Computed values

- a-SiO2 (4.1 OH/nm²), reaction Ru(PhEt)(Et-chd) → Ru(PhEt)* + Et-chd (with further changes of bonds; Ru(PhEt)(Et-chd) = (1-ethyl-1,4-cyclohexadiene)(ethylbenzene)ruthenium), 1.45 nm² of surface per supercell: rev-vdW-DF2//r2SCAN+rVV10 (remark: r2SCAN+rVV10 missed its lab check on barriers; a higher saddle may lie on the way; a lower path may exist; one patch of a glass that a learned potential made; other bonds change too; the products lie above the transition state; the slab has a lower form) apparent barrier (transition state vs. separated reactants) 0.41 eV
- amorphous HfO2 with 6.7 OH per nm², reaction Hf(NMe2)4 → HfC8H24N4(H)* (in which the surface's O-H bond parts, with what it took from the surface in brackets; Hf(NMe2)4 = tetrakis(dimethylamido)hafnium) at a full inhibitor layer of bis(dimethylamino)dimethylsilane (bound by SiMe2(NMe2)2 + H* → SiC4H12N* + C2H7N; 1.7 per nm²), less one molecule per cell,, 1.19 nm² cell: r2SCAN+rVV10 (remark: not checked against measurements; one patch of a glass that a learned potential made; other bonds change too) apparent barrier (transition state vs. separated reactants) -1.51 eV, increase in TS energy caused by the inhibitor, relative to the uninhibited surface, each at its best site 0.94 eV, energy change of reaction from isolated reactants to adsorbed products -3.18 eV
- amorphous Si3N4 with surface densities of 4.3 NH2 and 4.3 NH per nm², reaction N-H* + MoCp2H2 → N-MoH2(C5H5)* + CpH (MoCp2H2 = bis(cyclopentadienyl)dihydridomolybdenum) at a full inhibitor layer of acetylacetone (enol) (bound by Hacac + NH2* → C5H7O2* + NH3; 3.4 per nm²), less one molecule per cell,, 1.16 nm² of surface per supercell: optB88-vdW//r2SCAN+rVV10 (remark: not checked against measurements; a spectator ligand has slipped on or left its metal; its edge-sharing tetrahedra may be unusually reactive; one patch of a glass that a learned potential made; the slab has a lower form) apparent barrier (transition state vs. separated reactants) 2.24 eV, barrier height measured from the adsorbed state 3.17 eV, increase in TS energy caused by the inhibitor, relative to the uninhibited surface, each at its best site 1.12 eV
- clean (110) facet of W, reaction [CH2O]* + Hf(MeCp)2Me(OMe) → Me* + [CH2O]Hf(MeCp)2(OMe)* (Hf(MeCp)2Me(OMe) = methoxo(methyl)bis(methylcyclopentadienyl)hafnium) at a full inhibitor layer of trimethoxy(propyl)silane (bound by Si(nPr)(OMe)3 → SiC5H13O2* + CH2O* + ½ H2; 2.0 per nm²), 1.48 nm² of surface per supercell: rev-vdW-DF2//r2SCAN+rVV10 (remark: not checked against measurements; from a constrained structure, not a true saddle) apparent barrier (transition state vs. separated reactants) 1.08 eV, barrier height measured from the adsorbed state 2.09 eV
- clean (0001) facet of Ru, reaction Ru(EtCp)2 → C14H17Ru* + H* (by C-H scission; Ru(EtCp)2 = bis(ethylcyclopentadienyl)ruthenium) at a full inhibitor layer of benzotriazole (bound by benzotriazole → C6H5N3*; 1.9 per nm²), less one molecule per cell,, 1.57 nm² of surface per supercell: rev-vdW-DF2//r2SCAN+rVV10 (remark: not checked against measurements) apparent barrier (transition state vs. separated reactants) -0.96 eV, barrier height measured from the adsorbed state 0.10 eV, increase in TS energy caused by the inhibitor, relative to the uninhibited surface, each at its best site 0.88 eV, energy change of reaction from isolated reactants to adsorbed products -1.67 eV
- a-Al2O3 (7.2 OH/nm²), reaction O-H* + Mo(PhEt)2 → O-Mo(PhEt)(PhEt·H)* (Mo(PhEt)2 = bis(ethylbenzene)molybdenum) at a full inhibitor layer of acetic acid (bound by AcOH + OH* → C2H3O2* + H2O; 5.4 per nm²), 1.11 nm² of surface per supercell: rev-vdW-DF2//r2SCAN+rVV10 (remark: not checked against measurements; an unconfirmed saddle; one patch of a glass that a learned potential made; the reference layer relaxed to a lower form; the slab has a lower form) apparent barrier (transition state vs. separated reactants) 4.14 eV, barrier height measured from the adsorbed state 4.80 eV, increase in TS energy caused by the inhibitor, relative to the uninhibited surface, each at its best site 3.67 eV